First-principles data

Q: What does r2SCAN with HSE06 band edges give for a Si substitutional on Al (Si_Al) in 2H-AgAlO2 (remark: further charges may be stable)?
A: The E(0/1+) - E_VBM is 2.77 eV and the E_CBM - E(0/1+) is 0.07 eV.

Q: What does r²SCAN give for the (001) surface of TiV2C2 [Immm] (ending in half a plane of Ti over C)?
A: The surface formation energy is 3.04 J m-2.

Task: estimate the HSE06 result for a Ni substitutional on Cu (Ni_Cu) in bismuth copper oxide (BiCuO2) [No. 11].
Answer: E(0/1+) - E_VBM 0.78 eV and E_CBM - E(0/1+) 1.05 eV

Task: estimate the r2SCAN with HSE06 band edges result for Cl on O's site in Al4TiO8 [C2/m] (site 4i at 0.44 0 0.08) (remark: further charges may be stable).
Answer: unpaired electron count at charge +1 0.00 and unpaired electron count at charge 0 1